First-principles data

According to PBEsol, TiOHCl (#25) (biaxially strained by -1.6% in the (001) plane) has a computed bandgap energy of 0.0 eV.
According to r2SCAN, a sheet of ZrSn3S8 (biaxially strained in plane by +2.4%) has an electron affinity (EA) of 5.9 eV.
According to r2SCAN, WMoSTe3 (#156) (remark: doubtful: it includes the strain energy of another functional's geometry) has a formation energy from the elements of -0.3 eV per atom.
At the PBEsol level, RuFeS4 (#10) shows a transverse sound velocity vt of the polycrystalline aggregate of 4.678 km/s and a θD^el of 638.3 K.